crystal & system & functional & remark & result \\
\hline
tetragonal P4mm PbTiO3(001) ferroelectric capacitor with Cu(001) electrodes under short-circuit boundary conditions & 16 cation planes thick, ending in TiO2 below and PbO above, fcc Cu strained to fit the film, abrupt single-domain model, polarized toward the top interface, reached by spontaneous reversal from the opposite polarity, planes counted from the interface that the polarization points away from & r2SCAN+rVV10 & not checked against measurements; the electrode is strained by up to 8.7% & N(EF) in cation plane 7 6.3e-06 per eV per cation; N(EF) in cation plane 8 2e-07 per eV per cation; N(EF) in cation plane 9 3.8e-06 per eV per cation; N(EF) in cation plane 10 2.2e-06 per eV per cation; N(EF) in cation plane 11 7.9e-05 per eV per cation; N(EF) in cation plane 12 0.00011 per eV per cation \\
TaN(001)/amorphous HfO2/TaN(001) with an excess of 4.8 O atoms nm⁻² & N atom (bonded to 5 Ta at 2.10 to 2.23 Å; 3.1 Å from the defect's centre; in the electrode's outer plane) at Si on Hf's site (3.0 Å into the amorphous HfO2 from the electrode's outer plane) in a stack & LAK ΔSCF on r2SCAN geometries & atoms' shifts narrowly missed their lab check; one small model of the interface; the stack has a lower, rebuilt form; includes a wider rearrangement of the stack & Fermi-level-referenced N 1s binding energy (calibrated with one measured line) 397.65 eV; N 1s CLS vs. the average BE in the defect-free electrode interior -0.32 eV \\